First-principles data

Q: What does rev-vdW-DF2//r2SCAN+rVV10 give for the etch step *RuF2 + *F → RuF3(g) (the Ru is an adatom, and takes F from the terrace) on Ru(10-10) at a terrace loading of 4.4 F/nm² (0.92 nm² supercell) (remark: not checked against measurements; its electronic state is in doubt; r2SCAN+rVV10's magnetism here may be an artefact)?
A: The reaction energy excluding product desorption is 0.04 eV.

Q: What does LAK on r2SCAN geometries give for a Ga atom (bonded to 4 O; 3.56 Å from the defect) at an O vacancy (charge 0; the missing O was bonded to 4 Ga; nearest metals Ga at 2.0 Å, Ga at 2.1 Å, Ga at 2.3 Å, Ga at 2.3 Å and Ga at 3.1 Å) in Ga<sub>2</sub>O<sub>3</sub> in the amorphous phase (remark: such values missed their lab check; a learned potential made the glass)?
A: The quadrupole interaction constant C_Q of the ⁷¹Ga nucleus is 24.0 MHz.

Task: estimate the harmonic transition-state theory on RPBE//rev-vdW-DF2 result for the step BH<sub>3</sub>* + F* → BH<sub>2</sub>* + HF* on Rh(111) with a preadsorbed F coverage of 11.9 nm⁻² (supercell area of 1.01 nm²) (remark: only an estimate, as no saddle converged).
Answer: log10 k<sub>fwd</sub> (s⁻¹ per site, unit coverages) at 200 °C 10.2, log10 k<sub>fwd</sub> (s⁻¹ per site, unit coverages) at 300 °C 10.7 and log10 k<sub>fwd</sub> (s⁻¹ per site, unit coverages) at 400 °C 11.1

Task: estimate the r2SCAN+rVV10 result for the band of the symmetric C-H stretch of CH3 bonded to Ga (2 modes per cell) at the reacting site before the step O-GaMe2* + H2O → O-GaMe(OH)* + CH4 (earlier: GaMe3 binds at O-H and loses Me as CH4) on amorphous InGaZnO<sub>4</sub> with 6.9 OH/nm² (1.2 nm² surface cell) (remark: not checked against measurements; one small patch, and a learned potential made the glass).
Answer: out-of-plane IR intensity per cell 3.9 km/mol

Task: estimate the RPBE on r2SCAN geometries result for one impact of a neutral 25 eV Ar atom on TiN(111), with a full layer of O in the places of the next N (incident along the normal, on a line that passes 0.46 Å from O 0.9 Å above the top and 1.34 Å from Ti at the top, slab at 0 K, at the moment of the greatest force on the projectile) (remark: not checked against measurements; one trajectory, not a mean).
Answer: P.E. w.r.t. the resting slab and a non-interacting projectile 10.33 eV

Q: What does r²SCAN give for hafnium at the zirconium position neighboring nitrogen at the oxygen position in monoclinic zirconium dioxide (defect charge -1, O site with CN = 4, host d(O–Zr) = 2.15–2.27 Å) (remark: such values missed their lab check)?
A: The mean initial-state O 1s binding energy shift of 2 atoms at 2.2 Å from the defect centre, relative to the pristine crystal is -0.21 eV, the O 1s E<sub>B</sub>(defective) − E<sub>B</sub>(pristine) in the initial-state picture for an atom 2.3 Å from the defect centre is -0.20 eV, the O 1s E<sub>B</sub>(defective) − E<sub>B</sub>(pristine) in the initial-state picture for an atom 2.4 Å from the defect centre is -0.21 eV, the initial-state O 1s core-level binding-energy shift relative to the perfect crystal (single atom 3.0 Å from the defect center, lower value of the 2 inequivalent sites at that distance) is -0.29 eV, the initial-state chemical shift of the oxygen 1s binding energy, referenced to the perfect lattice, for the atom with the higher value of 2 distinct kinds lying 3.0 Å from the centre of the defect is -0.19 eV and the initial-state O 1s core-level binding-energy shift relative to the perfect crystal (single atom 3.2 Å from the defect center, lower value of the 2 inequivalent sites at that distance) is -0.31 eV.

Task: estimate the HSE06 result for substitutional As on a threefold-coordinated C site with three Si neighbors near the 4H-SiC/SiO<sub>2</sub> interface (polar faces) (0.9 Å deep in 4H-SiC, interface 2, C-face (000-1) 4H-SiC/SiO<sub>2</sub>) (remark: one site in one model).
Answer: net magnetic moment (spin only) in charge state +1 1 μ_B, shortest bond length of the As atom, to Si, charge state +1 2.291 Å, IAO-based partial atomic charge on As at total charge +1 -0.09 e and maximum Hirshfeld spin moment on a single atom (As), charge state +1 0.20 μ_B

Q: What does binary-encounter-Bethe (BEB) theory on G0W0 levels//ωB97X-D3(BJ) give for gaseous FeBr(CO)4 (name: bromotetracarbonyliron) (remark: not checked against measurements)?
A: The total electron impact ionisation cross-section at 70 eV is 18.9 Å², the total electron impact ionisation cross-section at 100 eV is 19.3 Å², the total electron impact ionisation cross-section at 200 eV is 16.6 Å², the total electron impact ionisation cross-section at 500 eV is 10.5 Å² and the total electron impact ionisation cross-section at 1000 eV is 6.54 Å².

Task: estimate the TASK result for a-ZrO<sub>2</sub>/a-SiO<sub>2</sub> interface with a nearby oxygen vacancy (d = 4.1 Å from interface 2 into a-SiO<sub>2</sub>, local coordination 2 × Si) (remark: one site in one model; not converged with the cell's size; the same calculation in HSE06 missed its lab check).
Answer: E<sub>t</sub> − E<sub>v</sub> (+2/0), a-ZrO<sub>2</sub> 1.87 eV

Q: What does r²SCAN give for silicon at the germanium position in quartz-type germania (charge 0, C2 symmetry, local vibrational mode: the 9th highest of 10, in a phonon gap) (remark: its lab check passed, but had no case like this)?
A: The harmonic vibrational frequency shift on substituting ³⁰Si for the defect's ²⁸Si is -1.4 cm^-1.

Q: What does rev-vdW-DF2 give for SiHF<sub>2</sub>(ads) → SiHF(ads) + F(ads) on the Pt(111) surface (remark: this method missed its lab check)?
A: The activation energy (E<sub>a</sub>) relative to the adsorbed reactant state is 1.65 eV.

Q: What does HSE06 give for In on C's site in C [Fd-3m] (charge +1, spin 1, about C3v symmetry, nucleus: C with 4 C at 1.51 to 1.55 Å, 2.27 Å from the atom with the most spin, mean of 3 alike)?
A: The A(¹³C) principal value (smallest in magnitude) is 7.44 MHz, the middle principal component of the carbon-13 HFC tensor (ordered by magnitude) is 7.58 MHz, the ¹³C hyperfine principal value A<sub>zz</sub> (largest in magnitude) is 14.5 MHz and the core spin-polarisation contribution to the ¹³C Fermi contact term is -2.27 MHz.

Q: What does rev-vdW-DF2//r2SCAN+rVV10 give for the removal of one surface atom as CuF(g) on Cu(100) + 23.7 F/nm² (adsorbed on the bare surface) (1.01 nm² supercell) (remark: not checked against measurements; a rebuilt layer, which a real surface needn't reach; an upper bound)?
A: The ΔE<sub>removal</sub> at the most favorable site found, with any ligands drawn from the surface is 2.77 eV.

Q: What does r²SCAN give for the recoil ejection of B from the surface of self-supported h-BN sheet one atomic layer thick (25° off-normal (outward) kick at a random open azimuth on the outermost B atom, 3-fold B-N bonded to the surface, 4.06 nm² surface cell at 0 K)?
A: The mean B-N bond length between it and the substrate before the kick is 1.44 Å, the Bader charge on the kicked B atom before the kick is 2.22 e and the mean Bader charge ⟨q_N⟩ of its bonding partners before the recoil is -2.22 e.

Q: What does DD-PBE0 on HSE06 geometries give for nitrogen at the oxygen position neighboring yttrium at the hafnium position in hafnon (hafnium orthosilicate) (charge 0, spin 1, about Cs symmetry, nucleus: Hf with 7 O at 2.04 to 2.30 Å and 1 N at 2.23 Å, 2.23 Å from the atom with the most spin)?
A: The Voronoi atomic spin population ρ is -0.017 electrons.

Q: What does RPBE//rev-vdW-DF2 give for OOH adsorbed on Ir(111) precovered with 3.1 acac per nm² (1.61 nm² cell, acac: acetylacetonate) (remark: the same calculation in rev-vdW-DF2 missed its lab check on clean surfaces; the layer rearranges into a lower form than its reference; an adsorbed state may be short-lived; the layer has a lower arrangement that the search missed; the search may have missed a lower arrangement of the layer)?
A: The formation energy (reference species: H<sub>2</sub>O(g), H<sub>2</sub>(g)) is 4.41 eV.

Q: What does ωB97X-D3(BJ) give for the product complex (PC) for TaH<sub>3</sub>Cl<sub>2</sub> + H<sub>2</sub> → TaH<sub>4</sub>Cl + HCl (protolysis, gas phase) (total electron spin 0)?
A: The scissile Ta–Cl bond distance is 2.65 Å, the Mayer bond order for the tantalum–chlorine bond that undergoes cleavage in the reaction is 0.36, the length of the H-H bond cleaved in the reaction is 2.67 Å, the Mayer bond order of the H-H bond cleaved in the reaction is 0.00, the d(Ta–H) for the bond formed by the reaction is 1.77 Å and the tantalum-hydrogen bond order from Mayer analysis for the bond that the reaction forms is 0.97.

Task: estimate the harmonic transition-state theory on RPBE//rev-vdW-DF2 result for the elementary step cyclo[CH(SiI<sub>3</sub>)CHCHCHCH]* → cyclo[CH(SiI<sub>2</sub>)CHCHCHCH]* + I* on NiSi(010) with mixed Ni/Si termination (lattice setting b < a < c) (remark: a bond is so stretched that an adsorbate may be little more than its pieces).
Answer: log10 of the reverse reaction rate per site in s⁻¹ at unit coverages and 300 °C -2.3

Q: What does transition-state theory on HSE06-D3(BJ)//r2SCAN+rVV10 give for the etch step H(g) → H (on the site's own C), with the surface's Si-C (the named bond) parted, which frees CH4 (the first reaction of H• near the C-Si back bond of (*Si)CH3; once the site has reacted with 2 H2) on (000-1)-oriented 4H-SiC in which every outermost carbon atom carries one hydrogen atom (cell area 0.98 nm²) (remark: this method missed its lab check on barriers; another bond may react more easily; on the hexagonally stacked one of this polytype's two terraces; semilocal DFT tends to lower or remove radicals' barriers)?
A: The log10 reaction rate (s⁻¹ per free site, from gas, 1 Torr, 25 °C) is -0.3, the log10 reaction rate (s⁻¹ per free site, from gas, 1 Torr, 250 °C) is 2.1 and the log10 reaction rate (s⁻¹ per free site, from gas, 1 Torr, 600 °C) is 3.5.

Q: What does r2SCAN ΔSCF on r2SCAN+rVV10 geometries give for a C atom (bonded to 3 H and In; one of 3 alike) of intact adsorbed InMe3 on AlN(10-10), with one NH2 on each top Al and one H on each top N (coverage 1.08 per nm²) (remark: not checked against measurements)?
A: The C 1s CLS (ref.: C bonded to 3 H and In in InMe3 gas) is -1.86 eV, the ΔE<sub>IS</sub>(C 1s) relative to C bonded to 3 H and In in gaseous InMe3 is -0.75 eV and the ΔE<sub>FS</sub>(C 1s) relative to C bonded to 3 H and In in gaseous InMe3 is -1.11 eV.

Q: What does DD-PBE0 on r2SCAN+rVV10 geometries give for an anatase cell of 16 TiO<sub>2</sub> units with bismuth replacing 1 of the titanium atoms and 1 H in the interstices (unstressed, most stable arrangement identified, Pm space group) (remark: not checked against measurements)?
A: The theoretical band gap E<sub>g</sub> is 2.49 eV.

Q: What does HISS + transition-state theory with a kT/h prefactor give for a regular As-As bond near the Al<sub>2</sub>O<sub>3</sub>/As-terminated In<sub>0.5</sub>Ga<sub>0.5</sub>As(001) interface (1.2 Å into the In0.5Ga0.5As from interface 1, the upper As-terminated (001) face of In0.5Ga0.5As against Al2O3, total charge 0, reaction: among the atoms of As-As + NH3, a step that breaks As-Al, O-Al and N-H and forms As-H) (remark: one path at one site in one model; a more direct path may be much lower; the products have a lower arrangement; not checked against measurements)?
A: The log10(k<sub>reverse</sub> [s⁻¹]) at 125 °C, incl. ZPE is -0.1 and the log10(k<sub>reverse</sub> [s⁻¹]) at 400 °C, incl. ZPE is 5.5.

Task: estimate the r2SCAN+rVV10 result for the etch step (*Ge)GeBr3 + HCl(g) → *GeH + GeBr3Cl(g) (HCl breaking the last Ge-Ge back bond; once the site has reacted with 2 Br2) on Ge(100)-(2×1), with one Br on each dimer atom (1.28 nm² cell) (remark: includes the strain of a crowded layer; its k-points omit Γ, so the gap may be too wide; may include the relief of strain in an etched pit; other bonds change too).
Answer: highest occupied energy level of the slab relative to vacuum after the reaction step and removal of any gaseous product -6.10 eV and lowest unoccupied energy level of the slab relative to vacuum after the reaction step and removal of any gaseous product -4.71 eV

Task: estimate the PW6B95-D3(BJ)//ωB97X-D3(BJ) result for the gas-phase reaction of Pt(CH<sub>3</sub>)<sub>2</sub>(CO)<sub>2</sub> with CH<sub>3</sub>CH<sub>2</sub>I giving the oxidative-addition product Pt(C<sub>2</sub>H<sub>5</sub>)(CH<sub>3</sub>)<sub>2</sub>I(CO)<sub>2</sub> (remark: the same calculation in ωB97M-V missed its lab check on activation energies; backside and radical paths weren't searched).
Answer: 298 K activation enthalpy for the singlet channel measured from the separated-reactant asymptote 188.6 kJ mol⁻¹

Task: estimate the r²SCAN result for substitutional lithium on an molybdenum site in a-MoN (mean value over the sites sampled) (remark: a learned potential made the glass).
Answer: QTAIM charge of Li 0.87 e, QTAIM atomic volume of Li 2.8 Å3, magnetic moment of Li 0 μ_B and first-neighbour distance of the Li atom 1.94 Å

Q: What does CCSD(T)//ωB97X-D3(BJ) give for the gas-phase dissociative electron attachment e⁻ + AsPhCl2 → AsPhCl⁻ + Cl (remark: not checked against measurements)?
A: The minimum energy thermochemically required for the reaction at 0 K is 1.45 eV.

Q: What does ωB97M-V/SMD//B3LYP-D4 give for the second transition state in the aqueous cleavage of the Si-O bond of Si(OSiH3)(OH)F-OSiH3 (a cluster model of SiO2) by two HF (3 further explicit waters, etchant at 1 mol/L, its parts already together, associative path; at this point: 3 H transfers)?
A: The WBI of the Si–O bond to the leaving group is 0.45, the central Si atomic charge (IAO) is 1.98 e and the IAO charge on the leaving O is -0.90 e.

Task: estimate the r²SCAN result for an O atom (bonded to 2 In and 1 Ga; 2.92 Å from the defect) at an O vacancy holding one H (charge +1; as H on metal; the missing O was bonded to 2 In and 2 Ga; nearest metals Ga at 1.8 Å, Ga at 2.6 Å, In at 2.7 Å, Ga at 3.5 Å and Ga at 3.5 Å) in amorphous indium-gallium oxide (2:1 In:Ga) (remark: not checked against measurements; a learned potential made the glass; includes a lasting rearrangement of the glass; without the cell's charged background, about 0.2 eV higher per unit of positive charge; with the core hole its sign may differ).
Answer: O 1s binding energy shift in the initial-state approximation, relative to the O mean in the pristine film -0.29 eV and O 1s BE shift (initial state only, same atom, defective minus pristine) -0.03 eV

Q: What does LAK on r2SCAN geometries give for an O atom (bonded to 2 In and 2 Ga; 3.22 Å from the defect) at interstitial H (charge -1; as a hydroxyl; nearest metals Ga at 2.4 Å, In at 2.7 Å, In at 2.8 Å, Ga at 3.0 Å and Ga at 3.1 Å) in amorphous indium-gallium oxide (1:1 In:Ga) (remark: such values missed their lab check; a learned potential made the glass; it may ionize in a larger cell; metals trap two of the electrons, and in HSE06 such forms are almost never as stable as charge +1)?
A: The oxygen-17 quadrupolar coupling C_Q is 2.25 MHz.

Q: What does r²SCAN give for a Zn atom (neighbours O at 1.85, 1.86, 2.06 and 2.41 Å; nearest metal In at 2.87 Å; 2.63 Å from the defect) at an O vacancy (charge +2; the missing O was bonded to 2 In and 2 Zn; nearest metals Zn at 2.2 Å, In at 2.5 Å, Zn at 2.6 Å, In at 2.7 Å and Zn at 3.6 Å) in amorphous oxide with a metal composition of In:Ga:Zn = 3:1:1 (remark: not checked against measurements; a learned potential made the glass; without the cell's charged background, about 0.2 eV higher per unit of positive charge; with the core hole its sign may differ)?
A: The Zn 1s binding energy shift in the initial-state approximation, relative to the Zn mean in the pristine film is 1.01 eV and the Zn 1s BE shift (initial state only, same atom, defective minus pristine) is 0.90 eV.

Task: estimate the LAK on r2SCAN+rVV10 geometries result for 2H-MoTe2 (P63/mmc) with Sb on 1% of the Te sites (2.6×10²⁰ cm⁻³) (bulk layered crystal, periodic array of neutral dopants, at the undoped r2SCAN+rVV10 lattice, no spin-orbit coupling) (remark: not checked against measurements).
Answer: Sb character at the bottom of the conduction band 0.1 % and minority-minus-majority spin splitting of the conduction band minimum (CBM) 0.001 eV

Task: estimate the HSE06 result for an interstitial boron atom in alpha-quartz silicon dioxide [P3<sub>2</sub>21] (spin magnetic moments of 0 and 1 μB in charge states +1 and 0, respectively, metastable in charge state +1) (remark: one charge is never the lowest (negative U)).
Answer: (+1/0) donor level above the valence band 4.66 eV and (+1/0) donor level below the conduction band 3.16 eV